Computed values

* NH4AgZn2F6 in Pmn21, (010) surface: DFT (r2SCAN) surface formation energy 0.5 J/m^2
* Ho2ScNi2(10-11) surface in #148, non-spin-polarized: DFT (r2SCAN) surface formation energy 1.1 J/m^2
* Ag3PS4 in Pmn21, (110) surface: DFT (r2SCAN) surface formation energy 0.2 J/m^2
* LiMgCuAl(114) surface in #119: DFT (r2SCAN) surface formation energy 1.1 J/m^2
* Zn3In2Ge3Te9(0001) surface in #156: r2SCAN+rVV10 surface formation energy 0.2 J/m^2
* ThHfCN in R3m, (10-14) surface: DFT (r2SCAN) surface formation energy 1.3 J/m^2
* Ac2Ti3O9 in P-3m1, (10-10) surface: DFT (r2SCAN) surface formation energy 1.1 J/m^2
* TlSbO3(10-11) surface in #160: r2SCAN+rVV10 (remark: may be polar) surface formation energy 1.0 J/m^2
* Ba2Pd9Hg(10-10) surface in #187: r2SCAN+rVV10 surface formation energy 1.4 J/m^2
* Sc2CoGa(001) surface in #38: DFT (r2SCAN) surface formation energy 1.1 J/m^2
* ZnHfO3(10-14) surface in #161: DFT (r2SCAN) (remark: may be polar) surface formation energy 1.8 J/m^2
* Gd5Rh11(100) surface in #216: DFT (r2SCAN) surface formation energy 1.8 J/m^2